Crystal & Case & Method & Remark & Shortest O-Al bond distance [Å] & Distance from O to its farthest bonded Al neighbor [Å] & r(O_surf–Ti_ads) [Å] \\
\hline
pristine (0001) facet of α-phase Al2O3 & surface O atom (bonded to 3 Al, and to Ti of the adsorbate; level with the adsorbate-free surface's top heavy atom; one of 3 alike) beside reacted TiI4 (split into I3Ti (on Al and O) and I (on Al)), coverage 0.73 per nm² & r2SCAN+rVV10 & other products may be lower & 1.84 & 2.18 & 1.91 \\